crystal  symmetry  case  method  specific surface energy [J m⁻²]
Ag1 Se3 Sn2  No. 164  (11-20) slab  r²SCAN+rVV10  0.46
TcCo2Ga4  P4/mmm  (101) surface  r2SCAN  1.68
In6 La1 Ni3  No. 59  (102) slab, no spin  r2SCAN  1.07
Ga2GeSe  P-4m2  (113) surface  r²SCAN+rVV10  0.81